First-principles data

According to HSE06, a thin film exposing the (110) face of Ti3WRu2 (roughly 9 angstroms thick) has a calculated band gap of 0.00 eV.
According to HSE06, the (001) tetragonal AuCu3Al2 surface (space group No. 141) (d_slab = 5.7 Å) has a calculated band gap of 0.00 eV.
At the r²SCAN+D3(BJ) level, monoclinic MgSb2F8 (space group No. 12) shows a calculated band gap of 5.38 eV.
According to HSE06, the (001) monoclinic NbIr surface (space group No. 11) (d_slab = 19.5 Å) has a calculated band gap of 0.00 eV. Measurements on bulk NbIr (phase not stated) find a band gap of 0 eV (a metal, no gap).
According to HSE06, the (10-10) hexagonal VMoSi surface (space group No. 189) (d_slab = 11.5 Å) has a calculated band gap of 0.00 eV.
According to sX-LDA, the (100) tetragonal CaY2As2 surface (space group No. 127) (d_slab = 7.8 Å) (remark: doubtful: the gap is so narrow that the bands may be crossed or inverted) has a calculated band gap of 0.05 eV.
According to PBEsol, monoclinic Hg2Zn8S2Te7Se (space group No. 5) has a calculated band gap of 0.47 eV.
According to PBEsol, cubic IrAsSe (space group No. 198) has a calculated band gap of 1.22 eV.